Calculations on Fe2MnPt3Ni2 (space group Pmmm) with rVV10 (remark: not the ground state; doubtful: it includes the strain energy of another functional's geometry) yield a ΔEf of -0.09 eV atom⁻¹.
With MACE-MPA-0 (machine-learned potential), we obtain for ScBPAs (space group R3m) a lowest zone-center optical phonon frequency (negative if imaginary) of 71.38 cm^-1.
With MACE-MPA-0 (machine-learned potential), we obtain for EuZnS2 (space group R-3m) a lowest zone-center optical phonon frequency (negative if imaginary) of 40.24 cm^-1.
With GGA-PBEsol, we obtain for ordered HgSe0.5Te0.5 (space group P3m1) (+2% axial strain in the [11-20] direction) (remark: without LO-TO splitting) a maximum zone-center phonon frequency (no LO-TO splitting) of 159 cm^-1.